Q: What does HISS give for TaTi3C2Si2 (space group Pmm2)?
A: The N(E) within ~0.2 eV of EF is 0.309 states/eV per atom.

Q: What does HSE06 hybrid DFT give for germanium telluride (space group R-3m) (remark: doubtful: it includes the strain energy of another functional's geometry)?
A: The energy difference ΔE with respect to the R3m phase is -7.80 meV per atom.